First-principles data

a Si dangling bond back-bonded to three N atoms near the interface of Si3N4 on the polar faces of Al0.25Ga0.75N (N-face (000-1) Al0.25Ga0.75N/a-Si3N4 interface 2, 1.0 Å into the Si3N4) was studied in TASK (remark: one site in one model; the same calculation in HSE06 missed its lab check), where its (+1/0) charge transition level above the VBM of Al0.25Ga0.75N equals 2.84 eV and its (0/-1) charge transition level above the VBM of Al0.25Ga0.75N equals 3.32 eV.